Simulation summary

Within DFT (r2SCAN), SnO2 (tin(IV) oxide) in P6222 is found to have an energy relative to the Fddd structure of 1.95 meV/atom.
TiSi2 (titanium disilicide) in Fm-3m was studied in DFT-PBE (remark: doubtful: it includes the strain energy of another functional's geometry), where its energy relative to the Fddd structure equals 707.0 meV/atom.
Within DFT-PBEsol, NbGe2 (niobium digermanide) in I4/mmm (relaxed from Immm) (remark: doubtful: it includes the strain energy of another functional's geometry) is found to have an energy relative to the Fddd structure of 32.53 meV/atom.
C49 hafnium disilicide in Cmcm was studied in WC (remark: doubtful: it includes the strain energy of another functional's geometry), where its energy relative to the Fddd structure equals -52.46 meV/atom.
TaSi2 in Fm-3m was studied in DFT (LDA) (remark: doubtful: it includes the strain energy of another functional's geometry), where its energy relative to the Fddd structure equals 924.8 meV/atom.